Calculated properties

[r²SCAN] orthorhombic URuB4 in #65, under uniaxial strain of +2% in the [001] direction: lattice parameter a = 7.263 Å, b-axis lattice constant = 9.316 Å, c-axis lattice parameter = 3.587 Å, density = 10.46 g cm⁻³, mean distance to the closest neighbouring atom = 1.975 Å, shortest bond length from U to its first coordination sphere = 2.636 Å
[BEEF-vdW] trigonal Ta2Sn3Te10 in #164: electronic density of states near the Fermi level (within about 0.4 eV) = 0.627 states/eV per atom
[r²SCAN] tetragonal Hf5N4 in #87, -1.2% equibiaxial strain in (110): volume = 12.5 Å3/atom
[PET-OMat-S (machine-learned potential)] hexagonal RhCo6Al in #187: wavenumber of the lowest-lying optical phonon at the Brillouin zone centre (negative if imaginary) = 105.5 1/cm
[HSE06] rhombohedral RbCrSe2 in #166, UUDD spin arrangement: total magnetic moment per atom = 0.00 μB per atom
[GGA-PBEsol] trigonal Ta3TiC2Pb2 in #156: formation enthalpy = -0.37 eV/atom
[r²SCAN] In2TaNbO8 in P2: formation enthalpy = -2.61 eV/atom
[r²SCAN] stannite copper cadmium germanium selenide, -2% equibiaxial strain in (001): elastic strain energy = 4.473 meV/atom, average of the two in-plane principal stresses (tension taken as positive) = -1.522 GPa
[GGA-PBEsol] monoclinic MnNi8Cu2 in #12: volume = 10.7 Å3/atom
[r²SCAN] tetragonal Pd7Cu in #139 (remark: without LO-TO splitting): highest Γ-point phonon frequency = 226 1/cm
[PBEsol+DMFT] CoRhAl in F-43m: largest persistent d-electron local moment in the paramagnet = 1.650 Bohr magnetons, largest instantaneous d-shell magnetic moment = 1.911 Bohr magnetons, quasiparticle mass enhancement = 5.944
[LDA] monoclinic RbRuS2 in #15 (remark: doubtful: the average over energy may be far from the value at the Fermi level itself, and can even change the other way): electronic density of states near the Fermi level (within about 0.2 eV) = 0.688 states/eV per atom